When neutral molybdenum on the tungsten site in orthorhombic Mo3 Nb1 W2 (space group Cmmm, No. 65) (36-atom supercell, elemental reference states) is calculated with HSE (remark: doubtful: it includes the strain energy of another functional's geometry), the E_f is 0.0 eV.
We ran r²SCAN on a neutral vacant tungsten site (site 1 of 3) in orthorhombic ordered TaW2.5Mo0.5 (space group Pbam, No. 55) (32 atoms/cell) and found that its D(E) averaged from about 0.4 eV below to about 0.4 eV above EF is 0.512 states/eV per atom.
When a magnesium-for-aluminum substitution in B20 PtAl (space group P213, No. 198) (with 25% magnesium) is calculated with LDA, the D(E) averaged from about 0.4 eV below to about 0.4 eV above EF is 0.357 states/eV per atom.
We ran r2SCAN+rVV10 on the (11-20) surface of trigonal Ga2 Ni1 Rh3 (space group P-3m1, No. 164) (8.4 Å thick film) and found that its D(E) averaged from about 0.2 eV below to about 0.2 eV above EF is 0.549 states/eV per atom, its spin polarization near the Fermi level is -42.04 % and its largest local spin magnetic moment μ_spin is 1.044 Bohr magnetons.
When hexagonal Al2 Rh1 (space group P-62m, No. 189) is calculated with GGA-PBEsol, the D(E) averaged from about 0.2 eV below to about 0.2 eV above EF is 0.292 states/eV per atom.
We ran PET-OMat-S+D3(BJ) (machine-learned potential) on Be13AsTe12 (space group P1) (far pair) and found that its defect pairing energy (negative when pairing is favourable) is 0.322 eV.
When rhombohedral Fe1 K1 S3 (space group R-3m, No. 166) is calculated with PET-OMat-S (machine-learned potential), the ΔEf is -0.5 eV/atom.
When neutral interstitial tin in monoclinic Cl2 Sn1 (space group C2/m, No. 12) (chlorine-rich, 27 atoms/cell) is calculated with r2SCAN+rVV10, the E_f is 4.7 eV.
When the (110) surface of monoclinic Hf2 N3 Sc2 (space group C2/m, No. 12) (9.1 Å thick film) is calculated with HSE, the calculated bandgap energy is 0.0 eV.
When a neutral vacant yttrium site (8-fold site) in tetragonal Si3 Y5 (space group I4/mcm, No. 140) (yttrium-rich, 32 atoms/cell) is calculated with r2SCAN+D3(BJ), the E_f is 1.9 eV.
When orthorhombic Cu2GeSe3 is calculated with BEEF-vdW, the D(E) averaged from about 0.4 eV below to about 0.4 eV above EF is 0.193 states/eV per atom.
When the (001) surface of scheelite LuPO4 (13.7 Å thick film) is calculated with GGA-PBEsol, the electron affinity is 2.2 eV.
When a manganese-for-nickel substitution (next to 8 Al, 5 Ni and 1 Ru) in orthorhombic Al6 Co2 Ni3 Ru1 (space group Pmm2, No. 25) (1 of 6 replaced) is calculated with HSE, the D(E) averaged from about 0.4 eV below to about 0.4 eV above EF is 0.216 states/eV per atom, the spin polarization near the Fermi level is 16.36 %, the net spin magnetisation per cell is 7.973 Bohr magnetons and the largest local spin magnetic moment μ_spin is 3.868 Bohr magnetons.
We ran GGA-PBEsol on neutral interstitial scandium in rhombohedral Lu1 O6 Sc2 Y1 (space group R3, No. 146) (40-atom supercell, elemental reference states) and found that its E_f is 3.0 eV.
When trigonal ordered Mg4Ta1.5Nb0.5O9 (space group P3, No. 143) is calculated with MACE-MPA-0 (machine-learned potential), the ΔEf is -3.0 eV/atom.
When the (11-20) surface of hexagonal Mg2 Ni1 Si1 (space group P63/mmc, No. 194) (6.1 Å thick film) is calculated with GGA-PBEsol, the γ_surf is 1.2 J m-2.
When a boron-for-carbon substitution (site 2 of 4) in hexagonal C7 Nb2 W5 (space group P-6m2, No. 187) (with 4.76% boron) is calculated with EV93, the D(E) averaged from about 0.4 eV below to about 0.4 eV above EF is 0.407 states/eV per atom.
We ran r²SCAN on the (001) surface of Zr2PtGe2 (space group C2/m) (17.4 Å film) and found that its calculated bandgap energy is 0.0 eV.
When orthorhombic Rh3 Ti1 Zr2 (space group Immm, No. 71) is calculated with r2SCAN+rVV10, the D(E) averaged from about 0.4 eV below to about 0.4 eV above EF is 0.512 states/eV per atom.
When a neutral vacant copper site in tetragonal Au1 Cu2 In1 S4 (space group I-42m, No. 121) (32-atom supercell, elemental reference states) is calculated with PET-OMAD-S (machine-learned potential), the E_f is 1.5 eV.
We ran r²SCAN on monoclinic Ga2 S1 Se2 (space group Cm, No. 8) and found that its ΔEf is -0.7 eV/atom.
We ran MACE-MPA-0 (machine-learned potential) on K3Ag3Os3I2Cl16 (space group P1) (far pair) and found that its defect pairing energy (negative when pairing is favourable) is -0.037 eV.
We ran optB88-vdW on a neutral vacant silver site (site 2 of 4) in monoclinic Ag8 Mg1 Sr3 (space group Cm, No. 8) (36 atoms/cell) and found that its D(E) averaged from about 0.4 eV below to about 0.4 eV above EF is 0.494 states/eV per atom.
We ran vdW-DF3-opt1 on the (001) surface of orthorhombic Li1 O2 (space group Pbca, No. 61) (3.7 Å thick film) and found that its calculated bandgap energy is 0.8 eV.